Simulation summary

formula & symmetry & system & method & electronic DOS in a window of about ±0.4 eV centered on the Fermi energy [states/eV per atom] \\
\hline
LaRu$_{2}$Ga$_{2}$B & #123 & - & r²SCAN+D3(BJ) & 0.311 \\
La$_{5}$Ru$_{2}$Sn & #69 & Zr$_{La}$ (4-fold site), 1 out of 20 & HSE12s & 0.788 \\